First-principles data

A15 trichromium silicide ((110) in-plane biaxial strain of -3.6%, no out-of-plane cell relaxation) was studied in rSCAN, where its D(E) averaged from about 0.2 eV below to about 0.2 eV above EF equals 0.596 states/eV per atom.
Within r²SCAN, CsRb2K2H5 [C2/m] is found to have a polycrystalline shear modulus in the Voigt-Reuss-Hill approximation of 8.86 GPa, an isotropic Young's modulus in the Voigt–Reuss–Hill (VRH) scheme of 21.32 GPa, an isotropic Poisson ratio (VRH) of 0.203, a longitudinal sound speed in the polycrystalline material of 3.122 km/s and an aggregate shear-wave velocity VS of 1.905 km/s.
Within optB86b-vdW, AgCuFe2O4 [P-6m2] (remark: doubtful: it includes the strain energy of another functional's geometry) is found to have a formation enthalpy of -1.07 eV atom⁻¹.
Within AM05, ZrHf2NbN4 [P4/mmm] (remark: doubtful: it includes the strain energy of another functional's geometry) is found to have a formation enthalpy of -1.65 eV atom⁻¹.
Ti6In2C [P4/mmm] was studied in rev-vdW-DF2 (remark: doubtful: it includes the strain energy of another functional's geometry), where its formation enthalpy equals -0.38 eV atom⁻¹.
Mg2Zn3O5 [I-4m2] (under biaxial strain of -1% in the (001) plane) was studied in r²SCAN, where its average volume per atom equals 11.8 Å3/atom.
MgCdZn4Se4STe [P1] was studied in PET-OMAD-S+D3(BJ) (machine-learned potential), where its aggregate shear-wave velocity VS equals 2.006 km/s and its ΘD (elastic) equals 234.6 K.
Sc6In4AlGa [I4/mmm] was studied in HSE, where its D(E) averaged from about 0.4 eV below to about 0.4 eV above EF equals 0.601 states/eV per atom and its maximum phonon frequency at Γ (simulation cell) equals 299.2 cm⁻¹.
Cd2Hg2ZnS5 [I-4m2] (under biaxial strain of -1.5% in the (001) plane) was studied in Stillinger-Weber (force field), where its E_strained − E_unstrained equals 3.652 meV/atom and its mean in-plane stress (negative in compression) equals -1.657 GPa.
YRhP [P-62m] was studied in r2SCAN+SOC, where its average volume per atom equals 17.1 Å3/atom.
LaBrI2 [Cmcm] (-1.5% biaxial strain in the (010) plane) was studied in HSE06+D3, where its lattice parameter a equals 4.279 Å, its b lattice parameter equals 14.28 Å, its lattice parameter c equals 9.791 Å, its density equals 5.247 g cm⁻³, its average nearest-neighbor distance ⟨dNN⟩ equals 3.114 Å and its shortest I–X distance (X in the first shell) equals 3.284 Å.
LaYAuPd [F-43m] was studied in rVV10, where its D(E) averaged from about 0.2 eV below to about 0.2 eV above EF equals 0.848 states/eV per atom and its mean Fermi velocity ⟨vF⟩ equals 4.355 10⁵ m/s.